{"compound": "Ga3NiY4", "space_group": "Pmm2, No. 25", "method": "r²SCAN", "Y 4d PDOS at EF (states/eV/Y atom)": 0.80, "Ni 3d PDOS at EF (states/eV/Ni atom)": 0.46, "Ga 4s PDOS at EF (states/eV/Ga atom)": 0.012, "Ga 4p PDOS at EF (states/eV/Ga atom)": 0.41}
{"compound": "Pd2IrTa", "space_group": "Amm2, No. 38", "method": "r²SCAN", "bulk elastic modulus [GPa]": 265}